palladium ruthenium silicide (PdRuSi) (Amm2); DFT-PBEsol; electronic density of states near the Fermi level (within about 0.2 eV) 0.570 states/eV per atom
ordered Ti₀.₅Zr₀.₅S₂ (P-3m1), in the unit cell of HfZrS₄; PBE+D3(BJ); calculated min. direct gap 0.292 eV
HfSiO₄ (hafnium silicate) (P-6m2), biaxially strained by -1% in the (10-10) plane; DFT (r2SCAN); calculated min. direct gap 5.317 eV
MoCd₃ intermetallic (Pm-3m); DFT-PBEsol; electronic density of states near the Fermi level (within about 0.2 eV) 0.567 states/eV per atom; average vF 2.745 10⁵ m/s; Hill shear modulus 52.85 GPa; Young's modulus (Voigt–Reuss–Hill average) 138.9 GPa; c11 165.0 GPa; c12 104.6 GPa
barium magnesium selenide (BaMgSe₂) (R-3m); DFT-PBE; c13 30.87 GPa; c33 80.50 GPa; c44 25.97 GPa
Ti6Fe7Cd16 (Fm-3m); DFT-PBE; net magnetization 0.42 Bohr magnetons per atom
TiC (titanium carbide) (P-6m2); DFT-PBE; mass density 4.596 g cm⁻³; average nearest-neighbour interatomic distance 2.215 Å; lattice parameter a 3.043 Å; unit-cell edge length c 2.698 Å; d_min(Ti–any atom) 2.215 Å; vs expt.: TiC (face-centred cubic, Fm-3m): density = 4.93 g/cm³ (298 K)
Na₃Bi₂ intermetallic (C2/c); SevenNet-0 (machine-learned potential); atomic volume 31.8 Å3/atom